compound, case, theory, remark, result
anatase TiO2 with 3 Te for Ti in 8 formula units, "one quasi-random cell, stress-free, space group P1, the ideal anatase cell's axes a ≤ b", DFT (LDA), "the same calculation in r2SCAN+rVV10 missed its lab check; the anatase cell is partly reconstructed; the cell is polar, so this may be a frozen ferroelectric's response", soft-mode frequency ωs in the a direction 362 cm⁻¹
SrZrO3-based perovskite alloy with 1 Al on the Zr sublattice and 1 F on the O sublattice per 8 formula units, "most stable configuration found, fully relaxed, P1 symmetry, pseudocubic a ≤ b ≤ c", DFT (LDA), "the same calculation in r2SCAN+rVV10 missed its lab check; the cell is polar, so this may be a frozen ferroelectric's response", "soft-mode frequency ωs in the a direction 230 cm⁻¹; b-axis soft-mode frequency 174 cm⁻¹; soft-mode frequency along the c axis 97 cm⁻¹; soft-mode fraction of the ionic dielectric tensor component ε_ion,aa 0.07; soft-mode fraction of the ionic dielectric tensor component ε_ion,bb 0.08; soft-mode fraction of the ionic dielectric constant along c 0.11"
rock-salt MgO with 2 Al for Mg and 2 N for O in 16 formula units, "lowest arrangement found, stress-free, space group Fmmm, pseudocubic axes a ≤ b ≤ c", DFT-PBEsol, the same calculation in r2SCAN+rVV10 missed its lab check, "soft-mode frequency ωs in the a direction 208 cm⁻¹; b-axis soft-mode frequency 208 cm⁻¹; soft-mode frequency along the c axis 224 cm⁻¹; soft-mode fraction of the ionic dielectric tensor component ε_ion,aa 0.21; soft-mode fraction of the ionic dielectric tensor component ε_ion,bb 0.21; soft-mode fraction of the ionic dielectric constant along c 0.11"
perovskite BaTiO3 with 1 Zn for Ba in 8 formula units, "stress-free, space group P4mm, pseudocubic axes a ≤ b ≤ c", DFT (LDA), "the same calculation in r2SCAN+rVV10 missed its lab check; the cell is polar, so this may be a frozen ferroelectric's response", "soft-mode frequency ωs in the a direction 96 cm⁻¹; b-axis soft-mode frequency 96 cm⁻¹; soft-mode frequency along the c axis 173 cm⁻¹; soft-mode fraction of the ionic dielectric tensor component ε_ion,aa 0.28; soft-mode fraction of the ionic dielectric tensor component ε_ion,bb 0.28; soft-mode fraction of the ionic dielectric constant along c 0.30"
rutile-type TiO2 with 1 Pb on the Ti sublattice and 2 F on the O sublattice per 16-formula-unit cell, "minimum-energy configuration among those examined, no residual stress, sp. gr. C2, rutile parent-cell axes (a ≤ b)", DFT (LDA), the same calculation in r2SCAN+rVV10 missed its lab check; the rutile cell can't hold a distortion that may lower it; undoped rutile TiO2 comes out much too soft, soft-mode frequency ωs in the a direction 65 cm⁻¹; b-axis soft-mode frequency 65 cm⁻¹; soft-mode frequency along the c axis 73 cm⁻¹
rutile TiO2 codoped with 2 Ga_Ti and 1 W_Ti per 16 f.u., "lowest-energy ordering among those sampled, stress-free, SG Fmm2, parent rutile axes labelled so that a ≤ b", r2SCAN+rVV10, "this method missed its lab check; the cell is polar, so this may be a frozen ferroelectric's response; undoped rutile TiO2 comes out much too soft", "soft-mode frequency ωs in the a direction 58 cm⁻¹; b-axis soft-mode frequency 58 cm⁻¹; soft-mode frequency along the c axis 67 cm⁻¹; soft-mode fraction of the ionic dielectric tensor component ε_ion,aa 0.33; soft-mode fraction of the ionic dielectric tensor component ε_ion,bb 0.33; soft-mode fraction of the ionic dielectric constant along c 0.39"
anatase TiO2 with 1 Nd for Ti and 1 Ta for Ti in 8 formula units, "lowest arrangement found, stress-free, space group P1, the ideal anatase cell's axes a ≤ b", r2SCAN+rVV10, "this method missed its lab check; the cell is polar, so this may be a frozen ferroelectric's response", "soft-mode frequency ωs in the a direction 138 cm⁻¹; soft-mode fraction of the ionic dielectric tensor component ε_ion,aa 0.10; soft-mode fraction of the ionic dielectric tensor component ε_ion,bb 0.14; soft-mode fraction of the ionic dielectric constant along c 0.10"
rock-salt MgO with 2 Sc in place of Mg and 2 Li in place of Mg in a 16 f.u. cell, "most favorable arrangement found, cell and ions relaxed, space group C2/m, referred to pseudo-cubic axes a ≤ b ≤ c", DFT (LDA), the same calculation in r2SCAN+rVV10 missed its lab check, "soft-mode frequency ωs in the a direction 360 cm⁻¹; b-axis soft-mode frequency 382 cm⁻¹; soft-mode frequency along the c axis 382 cm⁻¹; soft-mode fraction of the ionic dielectric tensor component ε_ion,aa 0.10; soft-mode fraction of the ionic dielectric tensor component ε_ion,bb 0.19; soft-mode fraction of the ionic dielectric constant along c 0.19"